DFT results

MgAg2Cd (Fm-3m); RPBE (remark: not checked against measurements); combined area of the spin-up and spin-down Fermi surfaces 31.5 Å⁻²; mean Fermi velocity vF 13.8 ×10⁵ m/s; Fermi-level DOS per atom 0.285 states/(eV atom)
AuCu3-type lanthanum tristannide; GGA-PBEsol (remark: not checked against measurements; the lattice has imaginary phonons at 295 K in one or more functionals); combined area of the spin-up and spin-down Fermi surfaces 32.9 Å⁻²; mean Fermi velocity vF 9.47 ×10⁵ m/s; Fermi-level DOS per atom 0.666 states/(eV atom)